compound & space group & system & functional & remark & formation enthalpy [eV] \\
\hline
rhombohedral Cu2NiIrSc4 & R-3m, no. 166 & neutral Sc-on-Cu antisite, 32-atom cell, from the pure elements & r²SCAN+SOC & doubtful: it includes the strain energy of another functional's geometry & 1.52 \\